orthorhombic Ag2ClF2(001) surface (space group Fddd, #70), 9.5 Å film by DFT (PBEsol) -> DOS within ~0.2 eV of EF 0.617 states/eV per atom
PtPdNi2 (space group R-3m), (11-20) surface, 4.0 Å film by DFT (PBEsol) -> DOS within ~0.2 eV of EF 1.843 states/eV per atom, spin polarisation in the vicinity of the Fermi level -59.97 %, highest spin moment of any atom 0.892 Bohr magnetons
tetragonal TaZn8(110) surface (space group I4/mmm, #139), 11.6 Å film by HISS -> DOS within ~0.2 eV of EF 0.262 states/eV per atom
ThPb3, (111)-oriented slab, about 11 Å thick, with Bi for the outermost Pb by DFT-LDA (remark: doubtful) -> DOS within ~0.2 eV of EF 0.739 states/eV per atom
monoclinic La2WMoC3(010) surface (space group Cm, #8), 6.8 Å film by DFT (r2SCAN) -> DOS within ~0.2 eV of EF 0.596 states/eV per atom
WSnS3Se (space group Imm2), (110) surface, 5.1 Å film by DFT (PBEsol) (remark: doubtful) -> DOS within ~0.2 eV of EF 0.358 states/eV per atom
L12 Ag3In(111) surface, 7.2 Å film by sX-LDA (remark: doubtful: the k-mesh, or the interpolation on it, may be too coarse) -> DOS within ~0.2 eV of EF 0.417 states/eV per atom
cubic Ti2CoCu(110) surface (space group Fm-3m, #225), 6.3 Å film by hybrid DFT (HSE06) -> DOS within ~0.2 eV of EF 0.598 states/eV per atom